DFT results

DFT-PBEsol run on (010)-oriented CuNiZr2 surface (P21/m, No. 11), d_slab = 6.2 Å finished: electronic DOS in a window of about ±0.2 eV centered on the Fermi energy = 1.073 states/eV per atom
vdW-DF-cx run on (110)-oriented CuNiRhZn surface (F-43m, No. 216), d_slab = 6.1 Å (remark: doubtful) finished: work function φ = 4.88 eV
DFT-PBEsol run on (100)-oriented Ni3Sb surface (I4/mmm, No. 139), d_slab = 9.2 Å finished: electronic DOS in a window of about ±0.2 eV centered on the Fermi energy = 1.190 states/eV per atom
r2SCAN+D3(BJ) run on Bi5SbTe9 (P3m1, No. 156), neutral Te vacancy (V_Te) (site 5 of 9), periodic cell with 45 atoms finished: average nearest-neighbor outward relaxation at the defect site = -0.134 Å, maximum atomic displacement in the host lattice = 0.386 Å
DFT-r2SCAN run on Au4Cu2Sr3 (C2/m, No. 12), neutral O interstitial (O_i), periodic cell with 27 atoms finished: electronic DOS in a window of about ±0.4 eV centered on the Fermi energy = 0.324 states/eV per atom
r2SCAN+rVV10 run on Al3Fe8Sc (P3m1, No. 156), substitutional In impurity at the Al site (In_Al) (next to 4 Al and 12 Fe), 1 out of 9 finished: electronic DOS in a window of about ±0.4 eV centered on the Fermi energy = 0.661 states/eV per atom, spin polarization P close to the Fermi level = -30.75 %, net spin magnetization integrated over the cell = 54.7 Bohr magnetons, largest on-site spin moment = 2.569 Bohr magnetons
rev-vdW-DF2 run on Hf3S5Se5Zr2 (Cm, No. 8), atomically thin sheet, 1 monolayer finished: valence band maximum below the vacuum level = 5.93 eV
vdW-DF3-opt2 run on TiRu4Ge3 (I4/mmm), Sc substituting for Ti, 1 in 4 finished: electronic DOS in a window of about ±0.4 eV centered on the Fermi energy = 0.218 states/eV per atom
DFT-HSE06 run on MoNbSe8Ta2 (Imm2, No. 44) finished: electronic DOS in a window of about ±0.4 eV centered on the Fermi energy = 0.455 states/eV per atom
DFT-HSE06 run on NbSnTi2 (P4/mmm, No. 123), neutral Sn vacancy (V_Sn), 32 atoms per supercell, pure elements as reference (remark: doubtful: it includes the strain energy of another functional's geometry) finished: formation energy = 4.48 eV
HSE06+D3(BJ) run on MoS4Ta (Pmma, No. 51) finished: calculated energy gap = 0.00 eV
DFT-HSE06 run on (110)-oriented Ag2GeHgS2Se2 surface (Fmm2, No. 42), d_slab = 14.4 Å finished: valence band maximum below the vacuum level = 6.51 eV
PBEsol+DMFT run on KRhSe2 (R3m, No. 160), substitutional Mn impurity at the Rh site (Mn_Rh), 14.3% Mn-doped finished: largest long-lived d-shell local moment in the paramagnetic state = 4.243 Bohr magnetons, largest instantaneous d-shell magnetic moment = 4.335 Bohr magnetons
MACE-MPA-0 (machine-learned potential) run on Fe2Nb4NiPtSn4 (I-4, No. 82) finished: polycrystalline shear wave velocity = 2.766 km s⁻¹, θ_D from elastic constants = 350.1 K
PET-MAD-S 1.6 (machine-learned potential) run on (10-11)-oriented 4H-germanium surface (P63/mmc, No. 194), 7.6 Å thick hydrogen-passivated film finished: surface energy referenced to the bulk and molecular H2 = 0.483 J m⁻²
EAM (force field) run on Ag3Al4Cu2 (Fmm2, No. 42) finished: polycrystalline shear wave velocity = 2.425 km s⁻¹, θ_D from elastic constants = 323.8 K
WC run on (110)-oriented GaMn2Mo surface (P4/mmm, No. 123), d_slab = 8.4 Å (remark: doubtful) finished: work function φ = 4.49 eV
DFT-r2SCAN run on Mg2O6ScV (R3, No. 146), neutral Sc vacancy (Vac_Sc), periodic cell with 40 atoms finished: average nearest-neighbor outward relaxation at the defect site = 0.167 Å, maximum atomic displacement in the host lattice = 0.271 Å
DFT-r2SCAN run on (010)-oriented AgHgRbSe2 surface (C2/m, No. 12), d_slab = 6.6 Å finished: calculated energy gap = 1.42 eV
DFT-r2SCAN run on NbAsO5 (P4/n), (100) surface, 13.2 Å film finished: valence band maximum below the vacuum level = 8.25 eV
rev-vdW-DF2 run on LaPdP (P63/mmc) (remark: doubtful) finished: electronic DOS in a window of about ±0.4 eV centered on the Fermi energy = 0.384 states/eV per atom
PBEsol+DMFT run on Au6CrIn (P4/mmm, No. 123) (remark: not the ground state) finished: largest long-lived d-shell local moment in the paramagnetic state = 4.509 Bohr magnetons, largest instantaneous d-shell magnetic moment = 4.567 Bohr magnetons
DFT-r2SCAN run on Ni2PdSi4 (R-3m, No. 166) finished: mean atomic volume = 13.6 A^3/atom
LDA+U run on H2MnO7P2 (C2/c, No. 15) finished: largest on-site spin moment = 4.644 Bohr magnetons